First-principles data

Crystal	Space group	System	Method	Remark	Result
InO3Si	P-31m, no. 162	-	SevenNet-l3i5 (machine-learned potential)	-	modulus of rigidity (Hill average) 42.18 GPa; Hill-averaged Young's modulus 113.8 GPa; C11 252.2 GPa; C12 96.71 GPa; C13 62.10 GPa; C33 201.8 GPa
PdZn5	Cmmm	(010) surface, 5.8 Å film	HSE06 hybrid DFT	-	theoretical E_gap 0.0 eV
Ag4Sr	I4/mmm, no. 139	-	r2SCAN meta-GGA	-	D(E) averaged from about 0.4 eV below to about 0.4 eV above EF 0.338 states/eV per atom
lithium chloride	-	(110) film, ca. 12 Å thick, outermost lithium exchanged for copper	DFT-LDA	-	ionisation energy 6.7 eV
Cu3AsSe4	I-42m	-	OFR2	-	D(E) averaged from about 0.4 eV below to about 0.4 eV above EF 0.395 states/eV per atom
Cd5SSe4	I-4, no. 82	-	HSE06 hybrid DFT	-	theoretical max. energy gap near EF 1.593 eV; theoretical occupied-unoccupied gap 1.593 eV
SbSiV(100)	P4/nmm, no. 129	5.3 Å slab	r2SCAN meta-GGA	-	theoretical E_gap 0.0 eV
AuNbPt(001)	Cmcm, no. 63	4.6 Å slab	DFT-LDA	-	D(E) averaged from about 0.2 eV below to about 0.2 eV above EF 0.958 states/eV per atom
Pb3SbZr5	P63/mcm, no. 193	Pb-site Al (AlPb), 1 of 12 replaced	r²SCAN+SOC	doubtful: it includes the strain energy of another functional's geometry	substitution energy 0.1 eV
Mo13W3	Amm2, no. 38	-	r2SCAN meta-GGA	-	D(E) averaged from about 0.4 eV below to about 0.4 eV above EF 0.593 states/eV per atom
Cd4GeSiO8	P2/m	neutral Ge interstitial, 28-atom cell	mBEEF	-	theoretical max. energy gap near EF 1.345 eV; theoretical occupied-unoccupied gap 0.024 eV
Zr2Zn3	Fdd2	(100) surface, 4.6 Å film	r²SCAN+SOC	-	D(E) averaged from about 0.2 eV below to about 0.2 eV above EF 0.855 states/eV per atom
HfSi2Ta3	Fmm2, no. 42	-	r²SCAN-L	-	theoretical E_gap 0.0 eV
Cl6In2NaSc	R3, no. 146	Cl-site Te (TeCl) (next to 1 Na and 1 Sc), 1 of 18 replaced	HSE06 hybrid DFT	doubtful: the run may have ended in a false, metastable or unconverged electronic or spin state	theoretical max. energy gap near EF 2.001 eV; M_tot per cell 0.000 Bohr magnetons; maximum local spin moment 0.000 Bohr magnetons
iron indium selenide	I-42m, no. 121	-	HSE06 hybrid DFT	-	maximum local spin moment 3.557 Bohr magnetons
Hg4SeTe4Zn	I-4, no. 82	neutral Te vacancy (VTe), cell size N_atoms = 30	DFT (PBEsol)	-	theoretical max. energy gap near EF 0.338 eV; theoretical occupied-unoccupied gap 0.338 eV